Relaxed structures from a DFT study of interstitial H in amorphous Sn-Zn oxide (Sn:Zn = 1:2)

They can include metastable forms and reference structures, such as a clean host or a free molecule. Learned potentials proposed many of the starting structures, and made any amorphous part.

A periodic cell (HO88Sn22Zn44, charge +1), relaxed in r2SCAN:
155
Lattice="12.6214 0 0 0 12.6214 0 0 0 12.6214" pbc="T T T"
Zn 8.038 5.644 0.133
Sn 7.516 2.353 0.181
Zn 11.942 2.062 0.263
O 3.768 3.412 0.401
O 11.403 6.438 0.448
O 1.233 5.438 0.506
Sn 4.891 8.782 0.599
Zn 1.849 3.548 0.665
Zn 11.072 8.651 0.658
O 3.156 9.701 0.711
Zn 10.08 0.073 0.819
Zn 5.205 0.454 0.852
O 11.087 3.624 0.961
O 9.233 10.991 0.988
O 8.195 4.046 1.087
O 4.541 6.871 1.173
O 7.556 7.156 1.185
Zn 1.414 9.076 1.287
O 8.932 1.555 1.449
Zn 0.351 11.686 1.388
Zn 2.698 6.336 1.538
O 11.753 0.587 1.679
O 6.032 2.182 1.746
Zn 12.215 5.023 1.677
O 12.329 9.871 1.887
Sn 4.627 3.579 2.207
O 0.957 2.871 2.288
Sn 9.636 3.32 2.337
O 10.327 8.184 2.411
O 5.703 8.954 2.429
O 4.643 12.189 2.396
O 1.812 7.69 2.585
O 3.081 4.832 2.66
Zn 8.88 6.999 2.716
O 5.971 4.92 2.775
Sn 5.752 6.939 2.84
Zn 9.054 11.085 2.84
O 1.409 12.528 2.823
O 9.913 5.281 3.213
Zn 3.275 0.514 3.292
Zn 7.062 1.455 3.273
Zn 5.117 10.594 3.3
Sn 12.576 1.315 3.399
O 7.637 12.182 3.408
O 0.199 5.241 3.537
O 3.685 2.466 3.635
O 10.896 2.439 3.736
Sn 11.562 9.142 3.663
O 8.237 3.013 3.852
Sn 1.823 3.858 3.863
O 7.396 6.831 4.014
O 3.283 10.117 4.11
O 10.354 10.624 4.107
O 4.307 7.075 4.263
Sn 2.564 8.302 4.317
Zn 1.466 11.211 4.334
Zn 7.144 4.561 4.391
Sn 11.259 5.71 4.622
O 0.71 9.416 4.564
O 1.027 2.295 4.819
O 12.471 0.023 5.109
O 6.216 1.227 5.129
Zn 9.538 2.159 5.107
O 11.049 7.655 5.076
O 5.799 10.745 5.13
O 2.808 12.54 5.179
Sn 7.197 12.122 5.354
Zn 4.632 2.307 5.483
O 5.48 4.166 5.506
O 2.271 4.767 5.548
Zn 3.96 5.678 5.599
O 9.178 0.295 5.703
Zn 10.8 11.713 5.655
Zn 3.995 11.106 5.789
Zn 7.477 7.336 5.872
O 2.705 7.886 6.225
Sn 1.446 0.939 6.331
O 7.823 5.329 6.263
O 11.103 5.016 6.412
O 8.771 8.751 6.361
O 3.12 2.186 6.79
O 9.526 2.771 6.944
O 11.241 10.288 6.922
Zn 1.748 3.735 7.116
Sn 10.622 8.382 7.112
Zn 4.418 8.454 7.248
O 7.547 11.508 7.245
O 6.328 8.149 7.259
Sn 6.189 4.539 7.388
Zn 8.896 0.888 7.539
O 0.504 2.276 7.502
Sn 9.395 4.716 7.539
O 4.488 5.603 7.545
O 3.896 10.325 7.502
O 1.406 11.932 7.515
O 12.368 7.609 7.667
Zn 1.534 8.342 7.712
Sn 7.647 9.559 7.878
Zn 11.35 2.438 8.027
O 5.808 2.788 8.175
O 9.736 6.641 8.197
Zn 12.5 10.904 8.205
Zn 4.112 1.955 8.44
O 1.472 5.076 8.482
Zn 12.219 5.798 8.486
O 10.551 0.779 8.704
O 3.305 7.784 8.715
O 7.76 4.518 8.778
Zn 6.331 12.274 8.833
O 4.444 0.113 8.918
O 9.443 9.049 8.948
Sn 2.886 11.387 8.868
O 10.85 4.14 8.976
O 7.766 1.003 9.148
O 1.441 9.79 9.146
Sn 3.15 5.86 9.155
O 6.697 10.416 9.373
Zn 7.097 2.812 9.685
O 1.71 0.153 10.015
O 11.737 10.896 10.019
O 3.443 2.888 10.07
O 11.658 6.672 10.218
Sn 9.589 7.231 10.174
O 4.724 5.41 10.27
Sn 9.473 0.714 10.354
Zn 5.954 6.755 10.546
Zn 2.973 8.577 10.461
Zn 10.006 10.226 10.462
Zn 9.912 4.007 10.643
Zn 5.498 9.897 10.632
O 3.612 10.485 10.582
O 7.612 7.525 10.673
O 2.104 6.777 10.756
Zn 0.497 9.84 10.906
O 8.809 11.601 10.919
Zn 12.575 12.462 10.881
Sn 2.556 1.527 11.14
O 8.95 2.462 11.188
O 4.79 8.167 11.29
O 6.501 3.422 11.45
Zn 4.653 3.819 11.35
O 9.424 5.635 11.437
O 11.044 0.713 11.696
Sn 0.366 6.595 11.691
O 9.836 8.652 11.723
O 0.993 2.396 11.962
O 0.937 11.324 12.235
O 6.77 0.527 12.34
O 0.368 8.5 12.276
Zn 2.902 11.299 12.277
O 3.564 0.461 12.424
Zn 7.943 8.557 12.416
O 6.464 9.904 12.45
Zn 7.68 11.475 12.534
H 10.644 6.044 12.57

A periodic cell (HO88Sn22Zn44, charge +1), relaxed in HSE06:
155
Lattice="12.6214 0 0 0 12.6214 0 0 0 12.6214" pbc="T T T"
Zn 8.068 5.641 0.137
Sn 7.513 2.358 0.19
Zn 11.951 2.067 0.277
O 3.78 3.418 0.42
O 11.418 6.437 0.43
O 1.237 5.445 0.495
Sn 4.897 8.778 0.599
Zn 1.861 3.553 0.671
Zn 11.082 8.627 0.657
O 3.172 9.695 0.696
Zn 10.077 0.097 0.82
Zn 5.191 0.479 0.854
O 11.084 3.623 0.982
O 9.23 11.019 1.002
O 8.198 4.042 1.089
O 4.55 6.881 1.181
O 7.571 7.154 1.177
Zn 1.426 9.072 1.285
O 8.93 1.573 1.448
Zn 0.335 11.684 1.395
Zn 2.705 6.331 1.554
O 11.754 0.592 1.689
Zn 12.217 5.026 1.673
O 6.034 2.201 1.755
O 12.339 9.86 1.889
Sn 4.625 3.582 2.218
O 0.953 2.874 2.293
Sn 9.634 3.32 2.341
O 10.351 8.168 2.419
O 5.699 8.949 2.422
O 4.644 12.203 2.401
O 1.831 7.697 2.591
O 3.068 4.815 2.66
Zn 8.876 7.006 2.713
O 5.948 4.931 2.786
Sn 5.741 6.946 2.848
O 1.395 12.533 2.828
Zn 9.049 11.083 2.852
O 9.913 5.281 3.215
Zn 3.264 0.513 3.294
Zn 7.06 1.457 3.281
Zn 5.113 10.599 3.295
Sn 12.575 1.317 3.401
O 7.654 12.193 3.439
O 0.187 5.235 3.546
O 3.689 2.471 3.631
O 10.891 2.423 3.727
Sn 11.569 9.141 3.658
O 8.243 3.019 3.851
Sn 1.811 3.857 3.86
O 7.382 6.844 4.007
O 3.28 10.113 4.11
O 10.365 10.611 4.103
O 4.299 7.077 4.257
Sn 2.566 8.309 4.315
Zn 1.461 11.214 4.334
Zn 7.138 4.561 4.39
O 0.711 9.412 4.546
Sn 11.25 5.726 4.609
O 1.037 2.287 4.806
O 12.464 0.037 5.109
O 6.223 1.23 5.146
Zn 9.539 2.154 5.105
O 11.068 7.66 5.072
O 5.793 10.776 5.121
O 2.79 12.538 5.182
Sn 7.194 12.133 5.365
Zn 4.627 2.312 5.482
O 5.484 4.166 5.515
O 2.277 4.749 5.536
Zn 3.955 5.677 5.604
O 9.17 0.295 5.727
Zn 10.796 11.703 5.651
Zn 3.994 11.113 5.785
Zn 7.476 7.335 5.871
O 2.697 7.878 6.209
Sn 1.441 0.939 6.324
O 7.812 5.334 6.274
O 11.062 5.035 6.384
O 8.784 8.733 6.375
O 3.115 2.168 6.795
O 9.528 2.791 6.937
O 11.24 10.276 6.929
Zn 1.754 3.726 7.112
Sn 10.626 8.378 7.113
O 6.331 8.172 7.247
Zn 4.415 8.464 7.247
O 7.536 11.478 7.23
Sn 6.19 4.531 7.385
Zn 8.905 0.927 7.549
O 0.495 2.275 7.473
Sn 9.39 4.727 7.534
O 3.853 10.319 7.489
O 1.402 11.956 7.529
O 4.506 5.602 7.554
O 12.359 7.609 7.669
Zn 1.533 8.342 7.702
Sn 7.656 9.551 7.872
Zn 11.351 2.454 8.028
O 5.799 2.796 8.177
O 9.743 6.638 8.213
Zn 12.501 10.906 8.208
Zn 4.115 1.935 8.445
O 1.492 5.071 8.481
Zn 12.227 5.804 8.504
O 10.543 0.811 8.729
O 3.304 7.772 8.704
O 7.759 4.505 8.758
Zn 6.339 12.253 8.823
O 4.442 0.085 8.893
O 9.434 9.04 8.944
Sn 2.878 11.384 8.862
O 10.842 4.153 8.963
O 7.766 0.994 9.15
Sn 3.155 5.862 9.148
O 1.44 9.793 9.143
O 6.703 10.394 9.364
Zn 7.088 2.804 9.684
O 1.713 0.14 10.027
O 11.729 10.9 10.019
O 3.449 2.849 10.086
O 11.67 6.671 10.232
Sn 9.598 7.229 10.176
O 4.701 5.41 10.278
Sn 9.466 0.725 10.363
Zn 2.99 8.568 10.448
Zn 9.993 10.228 10.45
Zn 5.942 6.756 10.544
Zn 9.901 4.008 10.63
Zn 5.501 9.909 10.638
O 3.611 10.48 10.563
O 2.1 6.771 10.738
O 7.626 7.484 10.675
Zn 0.488 9.85 10.904
O 8.819 11.617 10.928
Zn 12.561 12.46 10.889
Sn 2.546 1.511 11.144
O 8.941 2.463 11.187
O 4.799 8.171 11.296
Zn 4.648 3.809 11.352
O 9.451 5.639 11.435
O 6.496 3.401 11.454
O 11.037 0.733 11.696
Sn 0.382 6.602 11.689
O 9.843 8.646 11.71
O 1.008 2.388 11.975
O 0.931 11.326 12.241
O 0.386 8.496 12.268
Zn 2.894 11.29 12.255
O 3.563 0.452 12.407
O 6.778 0.535 12.37
Zn 7.94 8.538 12.399
H 10.666 6.048 12.544
O 6.465 9.894 12.452
Zn 7.68 11.475 12.539

A periodic cell (HO88Sn22Zn44, charge +1), relaxed in r2SCAN:
155
Lattice="12.6214 0 0 0 12.6214 0 0 0 12.6214" pbc="T T T"
Zn 8.205 5.707 0.144
Sn 7.531 2.392 0.159
Zn 11.951 2.109 0.296
O 3.752 3.355 0.367
O 1.208 5.399 0.54
Zn 1.805 3.563 0.623
O 11.699 6.933 0.572
Sn 4.896 8.803 0.588
Zn 10.836 8.677 0.712
Zn 10.045 0.123 0.847
Zn 5.19 0.556 0.761
O 3.284 9.883 0.926
O 9.241 11.027 0.933
O 11.128 3.718 0.954
O 8.213 4.081 1.066
O 7.545 7.173 1.139
O 4.49 6.904 1.172
Zn 1.48 9.072 1.223
Zn 0.271 11.642 1.39
O 8.907 1.609 1.518
Zn 2.652 6.322 1.528
Zn 12.079 5.32 1.594
O 11.735 0.592 1.687
O 6.051 2.163 1.74
O 12.314 9.752 1.756
Sn 4.621 3.556 2.172
O 1.004 2.776 2.257
Sn 9.681 3.413 2.32
O 5.778 8.931 2.401
O 10.009 8.501 2.48
O 4.762 12.274 2.538
O 3.099 4.823 2.637
O 1.825 7.715 2.572
O 5.96 4.902 2.73
Zn 8.809 7.066 2.725
Sn 5.711 6.912 2.813
Zn 9.05 10.958 2.794
O 1.385 12.471 2.809
H 5.448 0.047 3.108
O 9.959 5.401 3.115
Zn 7.328 1.5 3.183
Zn 3.136 0.58 3.301
Sn 12.571 1.314 3.393
Zn 5.044 10.396 3.362
O 7.667 12.147 3.368
O 0.173 5.246 3.479
O 3.699 2.44 3.595
Sn 11.543 9.178 3.61
O 10.921 2.492 3.723
Sn 1.772 3.881 3.787
O 8.306 3.113 3.86
O 7.34 6.8 4.014
O 10.482 10.778 4.013
O 3.267 10.105 4.148
O 4.291 7.096 4.25
Sn 2.525 8.288 4.331
Zn 7.128 4.599 4.378
Zn 1.429 11.218 4.378
O 0.688 9.428 4.52
Sn 11.267 5.745 4.595
O 1.051 2.303 4.79
O 6.208 1.218 4.948
O 11.043 7.693 5.006
O 12.485 0.052 5.114
Zn 9.599 2.237 5.124
O 5.776 10.815 5.104
O 2.801 12.538 5.166
Sn 7.22 12.152 5.32
Zn 4.658 2.32 5.441
O 5.477 4.177 5.479
O 2.256 4.787 5.46
Zn 3.954 5.662 5.545
Zn 10.791 11.764 5.641
O 9.172 0.355 5.688
Zn 3.984 11.121 5.826
Zn 7.434 7.347 5.872
O 2.678 7.897 6.243
Sn 1.459 0.973 6.325
O 11.037 5.006 6.344
O 7.798 5.359 6.266
O 8.739 8.769 6.327
O 3.137 2.207 6.753
O 11.214 10.328 6.891
O 9.514 2.803 6.961
Zn 1.713 3.764 7.015
Sn 10.594 8.418 7.088
O 7.53 11.529 7.218
O 6.291 8.172 7.257
Zn 4.36 8.425 7.331
Sn 6.164 4.56 7.377
Zn 8.891 0.927 7.537
O 0.496 2.311 7.466
Sn 9.375 4.756 7.538
O 4.473 5.651 7.483
O 3.912 10.323 7.522
O 1.416 11.992 7.515
O 12.331 7.61 7.602
Zn 1.495 8.345 7.727
Sn 7.622 9.575 7.868
Zn 11.356 2.487 8.03
O 5.79 2.778 8.105
O 9.729 6.675 8.18
Zn 12.488 10.945 8.164
O 1.451 5.123 8.327
Zn 4.095 1.942 8.421
Zn 12.235 5.848 8.532
O 10.549 0.833 8.707
O 7.73 4.519 8.758
O 3.204 7.77 8.806
Zn 6.323 12.289 8.844
O 4.424 0.106 8.948
O 9.443 9.093 8.898
Sn 2.862 11.359 8.879
O 10.867 4.199 8.958
O 1.366 9.848 9.031
O 7.757 1.028 9.14
Sn 3.135 5.798 9.105
O 6.658 10.426 9.363
Zn 7.051 2.82 9.65
O 11.724 10.957 10.008
O 1.726 0.133 10.059
O 3.45 2.869 10.063
O 4.807 5.371 10.133
O 11.702 6.813 10.226
Sn 9.61 7.27 10.161
Sn 9.471 0.748 10.354
Zn 9.996 10.269 10.413
Zn 5.977 6.752 10.481
Zn 9.943 4.025 10.633
O 7.597 7.607 10.571
Zn 5.41 9.848 10.558
O 3.539 10.415 10.587
Zn 2.867 8.374 10.653
O 2.14 6.331 10.782
Zn 0.482 9.898 10.84
O 8.78 11.628 10.853
Zn 12.565 12.513 10.911
Sn 2.587 1.517 11.162
O 8.965 2.494 11.203
Zn 4.624 3.882 11.333
O 9.37 5.65 11.31
O 4.76 8.121 11.303
O 6.444 3.346 11.42
O 11.021 0.756 11.722
Sn 0.411 6.651 11.725
O 9.786 8.72 11.68
O 0.989 2.349 11.947
O 1.228 8.509 11.929
Zn 2.846 11.249 12.237
O 0.891 11.33 12.247
Zn 7.878 8.558 12.332
O 6.813 0.534 12.362
O 6.425 9.923 12.395
O 3.526 0.417 12.495
Zn 7.682 11.452 12.471

A periodic cell (HO88Sn22Zn44, charge +1), relaxed in HSE06:
155
Lattice="12.6214 0 0 0 12.6214 0 0 0 12.6214" pbc="T T T"
Zn 8.218 5.693 0.141
Sn 7.534 2.396 0.167
Zn 11.958 2.111 0.308
O 3.768 3.361 0.387
O 1.22 5.401 0.519
Zn 1.822 3.563 0.63
O 11.722 6.923 0.562
Sn 4.905 8.793 0.59
Zn 10.845 8.65 0.714
Zn 10.046 0.144 0.843
Zn 5.189 0.576 0.762
O 3.298 9.864 0.905
O 11.123 3.714 0.971
O 9.234 11.053 0.952
O 8.216 4.075 1.072
O 7.557 7.169 1.123
O 4.499 6.907 1.18
Zn 1.483 9.065 1.219
Zn 0.268 11.642 1.394
O 8.908 1.625 1.517
Zn 2.656 6.314 1.541
Zn 12.095 5.307 1.584
O 11.739 0.595 1.694
O 6.051 2.179 1.744
O 12.32 9.751 1.766
Sn 4.616 3.556 2.184
O 0.993 2.787 2.264
Sn 9.68 3.41 2.325
O 5.77 8.918 2.402
O 10.042 8.465 2.485
O 4.764 12.278 2.535
O 3.081 4.801 2.638
O 1.84 7.718 2.577
O 5.934 4.909 2.743
Zn 8.794 7.067 2.716
Sn 5.692 6.911 2.827
Zn 9.044 10.987 2.807
O 1.379 12.482 2.811
H 5.454 0.035 3.101
O 9.949 5.395 3.12
Zn 7.314 1.517 3.196
Zn 3.135 0.58 3.309
Sn 12.572 1.316 3.392
Zn 5.043 10.395 3.359
O 7.669 12.169 3.395
O 0.159 5.247 3.49
O 3.712 2.437 3.592
Sn 11.544 9.178 3.607
O 10.917 2.475 3.714
Sn 1.75 3.887 3.789
O 8.31 3.121 3.858
O 7.322 6.806 4.007
O 10.474 10.758 4.018
O 3.265 10.101 4.143
O 4.275 7.093 4.245
Sn 2.523 8.298 4.325
Zn 7.124 4.604 4.38
Zn 1.421 11.224 4.374
O 0.688 9.427 4.5
Sn 11.251 5.764 4.579
O 1.066 2.292 4.774
O 6.22 1.23 4.98
O 11.066 7.7 5.006
O 12.479 0.064 5.107
Zn 9.599 2.235 5.122
O 5.771 10.847 5.089
O 2.785 12.536 5.168
Sn 7.215 12.167 5.332
Zn 4.652 2.33 5.442
O 5.48 4.179 5.491
O 2.257 4.771 5.453
Zn 3.945 5.663 5.556
Zn 10.788 11.754 5.638
O 9.163 0.354 5.709
Zn 3.985 11.127 5.817
Zn 7.438 7.349 5.872
O 2.67 7.894 6.223
Sn 1.454 0.973 6.317
O 10.995 5.026 6.312
O 7.787 5.367 6.277
O 8.753 8.756 6.341
O 3.129 2.189 6.758
O 11.216 10.318 6.898
O 9.516 2.822 6.954
Zn 1.721 3.754 7.017
Sn 10.598 8.417 7.096
O 6.297 8.195 7.245
O 7.517 11.5 7.202
Zn 4.36 8.437 7.325
O 0.483 2.31 7.433
Sn 6.167 4.555 7.375
Zn 8.899 0.965 7.546
Sn 9.373 4.768 7.532
O 4.492 5.652 7.494
O 3.881 10.322 7.506
O 1.415 12.015 7.524
O 12.322 7.613 7.611
Zn 1.495 8.348 7.714
Sn 7.631 9.567 7.865
Zn 11.355 2.501 8.029
O 5.778 2.794 8.116
O 9.733 6.675 8.191
Zn 12.489 10.953 8.169
O 1.474 5.114 8.334
Zn 4.096 1.927 8.427
Zn 12.248 5.853 8.549
O 10.541 0.86 8.728
O 7.732 4.508 8.737
O 3.21 7.767 8.794
Zn 6.329 12.268 8.831
O 4.424 0.083 8.92
O 10.86 4.21 8.943
O 9.438 9.086 8.894
Sn 2.859 11.359 8.868
O 1.371 9.855 9.02
O 7.757 1.02 9.142
Sn 3.141 5.81 9.102
O 6.664 10.405 9.354
Zn 7.048 2.817 9.651
O 11.724 10.954 10.012
O 1.728 0.121 10.065
O 3.455 2.827 10.084
O 4.782 5.372 10.147
O 11.704 6.802 10.241
Sn 9.615 7.265 10.161
Sn 9.464 0.755 10.36
Zn 9.991 10.266 10.408
Zn 5.966 6.753 10.485
Zn 9.931 4.026 10.617
O 7.606 7.58 10.562
Zn 2.876 8.373 10.646
Zn 5.415 9.859 10.568
O 3.539 10.416 10.569
O 2.125 6.351 10.755
Zn 0.503 9.911 10.832
O 8.794 11.64 10.862
Zn 12.553 12.506 10.921
Sn 2.575 1.496 11.167
O 8.959 2.491 11.202
Zn 4.626 3.86 11.332
O 9.378 5.652 11.301
O 4.766 8.126 11.313
O 6.452 3.339 11.429
O 11.015 0.769 11.72
Sn 0.422 6.658 11.72
O 9.794 8.71 11.67
O 1.226 8.51 11.924
O 1.004 2.339 11.961
Zn 2.854 11.241 12.228
Zn 7.877 8.54 12.314
O 0.898 11.333 12.252
O 6.825 0.544 12.384
O 6.428 9.912 12.401
O 3.536 0.412 12.478
Zn 7.683 11.453 12.475

A periodic cell (HO88Sn22Zn44, charge +1), relaxed in r2SCAN:
155
Lattice="12.6214 0 0 0 12.6214 0 0 0 12.6214" pbc="T T T"
Sn 7.501 2.483 0.134
Zn 11.912 2.02 0.305
Zn 8.414 5.863 0.334
O 3.726 3.433 0.411
O 1.251 5.421 0.489
O 11.425 6.538 0.475
Zn 11.169 8.48 0.647
Sn 4.91 8.884 0.608
Zn 8.365 9.023 0.593
Zn 1.78 3.541 0.659
Zn 9.949 0.026 0.82
Zn 5.136 0.585 0.816
O 3.203 9.819 0.777
O 11.086 3.614 0.969
O 8.924 10.954 1.016
O 8.25 4.132 1.061
O 4.529 6.978 1.187
Zn 1.445 9.107 1.228
O 7.688 7.296 1.3
O 8.864 1.581 1.403
Zn 0.286 11.674 1.378
Zn 2.679 6.356 1.514
Zn 12.122 5.152 1.619
O 11.633 0.532 1.715
O 6.024 2.28 1.697
O 12.321 9.827 1.852
Sn 4.589 3.64 2.211
O 0.95 2.807 2.283
Sn 9.629 3.319 2.336
O 10.128 8.397 2.383
O 5.751 9.031 2.441
O 4.662 12.289 2.385
O 1.806 7.73 2.549
O 3.054 4.878 2.679
O 5.96 4.984 2.697
Sn 5.74 7.002 2.849
O 1.348 12.52 2.811
Zn 8.92 7.013 2.885
Zn 8.986 11.101 2.902
Zn 3.209 0.529 3.248
Zn 7.013 1.492 3.234
O 9.927 5.295 3.227
Zn 5.075 10.666 3.286
Sn 12.526 1.307 3.403
O 7.61 12.245 3.437
O 0.183 5.223 3.495
O 3.644 2.485 3.602
Sn 11.528 9.175 3.629
O 10.843 2.43 3.758
O 8.206 3.042 3.833
Sn 1.788 3.857 3.842
O 7.359 6.791 4.056
O 3.249 10.162 4.096
O 10.376 10.706 4.071
Zn 7.098 4.592 4.33
O 4.292 7.127 4.251
Sn 2.541 8.342 4.285
Zn 1.412 11.238 4.353
Sn 11.291 5.684 4.637
O 0.675 9.43 4.555
O 0.973 2.313 4.817
O 11.016 7.646 5.002
O 12.435 0.037 5.121
O 6.175 1.302 5.106
Zn 9.47 2.199 5.138
O 5.741 10.825 5.119
O 2.762 12.591 5.155
Zn 4.553 2.329 5.444
O 5.407 4.204 5.414
Sn 7.131 12.195 5.377
O 2.211 4.771 5.539
O 9.129 0.323 5.734
Zn 3.808 5.827 5.667
Zn 10.758 11.744 5.663
Zn 3.939 11.162 5.78
Zn 7.433 7.305 5.897
O 2.685 7.818 6.179
Sn 1.402 0.977 6.335
O 7.784 5.292 6.28
O 8.757 8.733 6.328
O 11.06 4.969 6.404
O 3.078 2.214 6.791
O 11.203 10.279 6.88
O 9.415 2.789 6.996
Zn 1.716 3.777 7.139
Sn 10.602 8.37 7.095
O 6.276 8.206 7.155
Sn 6.119 4.472 7.275
Zn 4.39 8.509 7.278
O 7.471 11.524 7.262
O 0.454 2.319 7.502
O 3.818 10.348 7.467
O 1.367 11.968 7.499
Zn 8.82 0.868 7.575
Sn 9.361 4.742 7.562
O 4.439 5.517 7.59
O 12.336 7.547 7.604
Zn 1.504 8.287 7.675
Sn 7.629 9.56 7.822
Zn 11.301 2.45 8.038
O 5.792 2.715 8.075
O 9.694 6.656 8.173
Zn 12.457 10.907 8.162
Zn 4.076 1.93 8.424
O 1.493 5.103 8.524
Zn 12.225 5.801 8.544
O 10.484 0.807 8.721
O 3.267 7.768 8.69
O 7.612 4.526 8.786
O 9.458 9.089 8.921
Sn 2.817 11.367 8.876
Zn 6.216 12.133 8.927
O 4.376 0.104 8.955
O 10.816 4.153 8.993
O 1.324 9.775 9.013
O 7.688 0.912 9.195
Sn 3.193 5.861 9.234
O 6.598 10.267 9.354
Zn 7.005 2.684 9.624
O 1.639 0.211 9.978
O 11.703 10.944 10
O 3.459 2.935 10.062
O 11.571 6.66 10.237
Sn 9.53 7.301 10.169
O 7.481 7.402 10.169
Zn 6.856 5.576 10.33
Sn 9.428 0.718 10.378
Zn 2.933 8.608 10.415
O 4.796 5.604 10.451
Zn 10.005 10.235 10.478
Zn 6.405 8.91 10.611
O 3.394 10.449 10.584
Zn 9.967 4.04 10.709
O 2.082 6.784 10.772
Zn 0.513 9.891 10.84
Zn 12.533 12.495 10.887
O 8.779 11.596 10.959
Sn 2.51 1.567 11.096
O 8.914 2.499 11.152
O 9.015 5.593 11.183
H 4.764 7.081 11.239
O 6.496 3.583 11.332
O 4.736 8.08 11.316
Zn 4.58 3.917 11.393
O 10.968 0.687 11.741
Sn 0.308 6.608 11.724
O 9.772 8.674 11.745
O 0.932 2.393 11.943
O 6.688 0.679 12.247
O 0.451 8.551 12.197
Zn 2.873 11.338 12.228
O 0.894 11.369 12.232
O 3.508 0.516 12.401
O 6.568 9.772 12.43
Zn 7.436 11.552 12.373

A periodic cell (HO88Sn22Zn44, charge +1), relaxed in HSE06:
155
Lattice="12.6214 0 0 0 12.6214 0 0 0 12.6214" pbc="T T T"
Sn 7.498 2.482 0.144
Zn 11.915 2.027 0.318
Zn 8.417 5.846 0.329
O 3.74 3.438 0.426
O 1.26 5.425 0.472
O 11.461 6.548 0.473
Sn 4.922 8.867 0.61
Zn 8.371 9.018 0.571
Zn 1.794 3.545 0.664
Zn 11.181 8.475 0.651
Zn 9.947 0.043 0.819
Zn 5.125 0.603 0.821
O 3.227 9.805 0.757
O 11.082 3.614 0.992
O 8.931 10.955 1.021
O 8.251 4.121 1.065
O 4.54 6.976 1.195
Zn 1.459 9.104 1.223
O 7.712 7.296 1.285
O 8.864 1.593 1.404
Zn 0.276 11.675 1.385
Zn 2.682 6.348 1.529
Zn 12.132 5.148 1.614
O 11.633 0.537 1.722
O 6.026 2.293 1.708
O 12.334 9.818 1.856
Sn 4.587 3.639 2.22
O 0.945 2.812 2.289
Sn 9.627 3.317 2.341
O 10.151 8.387 2.394
O 5.742 9.016 2.44
O 4.659 12.294 2.388
O 1.825 7.737 2.553
O 3.04 4.857 2.677
O 5.934 4.989 2.713
O 1.336 12.527 2.816
Sn 5.718 7.001 2.866
Zn 8.909 7.019 2.878
Zn 8.98 11.085 2.907
Zn 7.014 1.489 3.244
O 9.923 5.298 3.226
Zn 3.203 0.527 3.254
Zn 5.07 10.666 3.284
Sn 12.524 1.31 3.403
O 0.173 5.219 3.507
O 7.63 12.246 3.463
O 3.648 2.489 3.599
Sn 11.535 9.174 3.625
O 10.839 2.417 3.749
O 8.212 3.047 3.831
Sn 1.776 3.856 3.842
O 7.34 6.802 4.049
O 3.244 10.159 4.098
O 10.385 10.693 4.065
O 4.274 7.13 4.248
Zn 7.09 4.589 4.333
Sn 2.536 8.352 4.283
Zn 1.406 11.245 4.354
O 0.675 9.429 4.538
Sn 11.279 5.7 4.622
O 0.982 2.304 4.804
O 11.039 7.651 4.998
O 12.429 0.051 5.118
O 6.182 1.294 5.122
Zn 9.471 2.195 5.137
O 5.739 10.848 5.112
O 2.747 12.588 5.159
Zn 4.553 2.333 5.444
O 5.421 4.19 5.429
Sn 7.133 12.197 5.383
O 2.211 4.752 5.532
Zn 3.774 5.849 5.687
Zn 10.756 11.735 5.656
O 9.122 0.323 5.754
Zn 3.941 11.167 5.777
Zn 7.433 7.308 5.896
O 2.672 7.807 6.162
Sn 1.398 0.978 6.327
O 7.77 5.303 6.295
O 8.77 8.718 6.342
O 11.015 4.983 6.369
O 3.074 2.196 6.795
O 11.203 10.268 6.885
O 9.409 2.81 6.99
Zn 1.722 3.765 7.138
O 6.285 8.228 7.149
Sn 10.607 8.367 7.097
O 7.466 11.498 7.246
Sn 6.115 4.471 7.277
Zn 4.397 8.524 7.287
O 0.443 2.316 7.473
O 3.777 10.342 7.454
O 1.362 11.992 7.511
Zn 8.826 0.904 7.583
Sn 9.354 4.755 7.552
O 4.454 5.527 7.593
O 12.329 7.547 7.607
Zn 1.502 8.294 7.664
Sn 7.643 9.555 7.818
Zn 11.3 2.466 8.037
O 5.779 2.734 8.091
O 9.705 6.654 8.183
Zn 12.455 10.912 8.166
Zn 4.076 1.913 8.43
O 1.514 5.095 8.526
Zn 12.235 5.811 8.563
O 10.475 0.837 8.742
O 3.267 7.761 8.678
O 7.609 4.527 8.776
O 4.374 0.078 8.925
O 9.458 9.081 8.914
Sn 2.806 11.367 8.866
Zn 6.22 12.115 8.916
O 10.802 4.165 8.976
O 1.319 9.779 9.004
O 7.689 0.909 9.197
Sn 3.196 5.869 9.227
O 6.622 10.254 9.347
Zn 6.998 2.682 9.629
O 1.64 0.207 9.985
O 11.7 10.952 10.003
O 3.46 2.896 10.082
Sn 9.539 7.298 10.167
O 7.497 7.403 10.172
Zn 6.846 5.587 10.301
O 11.58 6.656 10.254
Sn 9.421 0.727 10.385
O 4.781 5.594 10.441
Zn 2.946 8.601 10.403
Zn 9.998 10.237 10.465
Zn 6.412 8.906 10.613
O 3.373 10.448 10.562
Zn 9.939 4.04 10.683
O 2.078 6.777 10.753
Zn 0.514 9.909 10.838
Zn 12.524 12.497 10.895
O 8.792 11.611 10.967
Sn 2.5 1.55 11.104
O 8.906 2.494 11.157
O 9.024 5.604 11.177
H 4.762 7.078 11.241
O 6.497 3.573 11.344
O 4.742 8.07 11.323
Zn 4.581 3.901 11.389
O 10.959 0.705 11.741
Sn 0.324 6.62 11.724
O 9.786 8.669 11.73
O 0.946 2.383 11.959
O 0.48 8.554 12.184
Zn 2.873 11.328 12.215
O 0.895 11.378 12.238
O 6.699 0.679 12.278
O 3.515 0.507 12.382
O 6.563 9.764 12.434
Zn 7.445 11.549 12.379
